Calculated properties

a-SiO$_{2}$ (4.1 OH/nm²), (1-ethyl-1,4-cyclohexadiene)(ethylbenzene)ruthenium adsorbed on a full inhibitor layer of bis(dimethylamino)dimethylsilane (bound by SiMe2(NMe2)2 + H* → SiC4H12N* + C2H7N; 2.1 per nm²), simulation cell cross-section 1.45 nm²
functional: rev-vdW-DF2//r²SCAN+rVV10
remark: not checked against measurements; one patch of a glass that a learned potential made; the slab has a lower form
molecular E$_{ads}$, negative for exothermic adsorption: -0.79 eV